r2SCAN meta-GGA gives the Si-terminated fluorite CoSi2(111) / 8.2 N atoms per nm² / Si-terminated fluorite CoSi2(111) junction (listed from the bottom up, close-packed rows parallel, the two leads twinned) (remark: an idealized interface; a lower structure may exist) a net Bader charge of the N normalized to interface area of -20.1 e/nm². r2SCAN meta-GGA gives the fcc Ir(001) junction with an N areal density of 6.8 × 10¹⁸ m⁻² between the two Ir leads (listed from the bottom up, close-packed rows parallel) (remark: an idealized interface) a net Bader charge of the N normalized to interface area of -6.2 e/nm². r2SCAN meta-GGA predicts that the fcc Cu(111)/hcp Ru(0001) interface with 6.8 N atoms/nm² (listed from the bottom up, matched at 13:12 surface cells, strained by up to 1.4%, each crystal's close-packed rows turned from the last one's by 16°) (remark: an idealized interface) has a net Bader charge of the N normalized to interface area of -7.3 e/nm².